We ran HSE06 hybrid DFT on interstitial B in α-quartz SiO₂ (total magnetic moment 1 μB for q = +2 and 0 μB for q = +1, metastable configuration at q = +2) (remark: one charge is never the lowest (negative U); such values missed their lab check) and found that its structural relaxation energy of the q = +2 state from the atomic positions of the q = +1 state is 1.79 eV, its Huang-Rhys parameter for charge state +2, from the relaxed geometry of charge state +1 is 53, its effective phonon energy ħΩ in charge state +2, along the +2/+1 configuration coordinate is 29 meV, its structural relaxation energy of the q = +1 state from the atomic positions of the q = +2 state is 2.40 eV, its Huang-Rhys parameter for charge state +1, from the relaxed geometry of charge state +2 is 56 and its effective phonon energy ħΩ in charge state +1, along the +2/+1 configuration coordinate is 39 meV.

When an O–N defect pair (Oᵢ–N_Si) in Si (net magnetization 1 μB (q = 0), 0 μB (q = -1)) is calculated with r2SCAN meta-GGA (remark: such values missed their lab check), the structural relaxation energy of the q = 0 state from the atomic positions of the q = -1 state is 0.23 eV, the Huang-Rhys parameter for charge state 0, from the relaxed geometry of charge state -1 is 10, the effective phonon energy ħΩ in charge state 0, along the 0/-1 configuration coordinate is 22 meV, the structural relaxation energy of the q = -1 state from the atomic positions of the q = 0 state is 0.14 eV, the Huang-Rhys parameter for charge state -1, from the relaxed geometry of charge state 0 is 7.3 and the effective phonon energy ħΩ in charge state -1, along the 0/-1 configuration coordinate is 20 meV.

We ran HSE06 hybrid DFT on a Zr–Zr defect pair (Zr_Hf–Zr_Hf) in monoclinic HfO₂ (net magnetization 0 μB (q = 0), 1 μB (q = -1)) (remark: from an extrapolated curve; such values missed their lab check) and found that its structural relaxation energy of the q = -1 state from the atomic positions of the q = 0 state is 0.76 eV and its Huang-Rhys parameter for charge state -1, from the relaxed geometry of charge state 0 is 18.

When a Ti atom occupying a Hf lattice site in ZrHfO₄ (Pc, monoclinic) (net magnetization 0 μB (q = 0), 1 μB (q = -1)) is calculated with r2SCAN meta-GGA (remark: such values missed their lab check), the structural relaxation energy of the q = 0 state from the atomic positions of the q = -1 state is 0.93 eV, the Huang-Rhys parameter for charge state 0, from the relaxed geometry of charge state -1 is 17, the effective phonon energy ħΩ in charge state 0, along the 0/-1 configuration coordinate is 47 meV, the structural relaxation energy of the q = -1 state from the atomic positions of the q = 0 state is 0.90 eV, the Huang-Rhys parameter for charge state -1, from the relaxed geometry of charge state 0 is 18 and the effective phonon energy ħΩ in charge state -1, along the 0/-1 configuration coordinate is 44 meV.